Calculated properties

We ran GGA-PBEsol on CaO₂Zn [P4̄m2, #115] ((001) in-plane biaxial strain of -0.75%) and found that its softest optical mode frequency at q = 0 (negative if unstable) is 192.2 cm^-1.

When MoN₂Ta [P4/mmm, #123] is calculated with GGA-PBEsol, the softest optical mode frequency at q = 0 (negative if unstable) is -330.0 cm^-1.

When CaGaGeH [P3m1, #156] is calculated with DFT-LDA, the softest optical mode frequency at q = 0 (negative if unstable) is 154.6 cm^-1.

When AlB2-type NbB2 [P6/mmm] is calculated with r²SCAN, the softest optical mode frequency at q = 0 (negative if unstable) is 424.7 cm^-1.

When a two-dimensional crystal of In₂SeTe (biaxial in-plane strain ε = +2.25%) is calculated with r2SCAN+SOC, the softest optical mode frequency at q = 0 (negative if unstable) is 35.17 cm^-1.

When ZnTe (zinc telluride) [P6₄22, #181] ((0001) in-plane biaxial strain of +0.75%) is calculated with MACE-MPA-0 (machine-learned potential), the softest optical mode frequency at q = 0 (negative if unstable) is 46.18 cm^-1.

When wurtzite gallium nitride (uniaxially strained by +1.2% along [11̄00]) is calculated with GGA-PBEsol, the softest optical mode frequency at q = 0 (negative if unstable) is 137.6 cm^-1.

When AgO₃Sc [Pm3̄m, #221] is calculated with MACE-MPA-0 (machine-learned potential), the softest optical mode frequency at q = 0 (negative if unstable) is -317.6 cm^-1.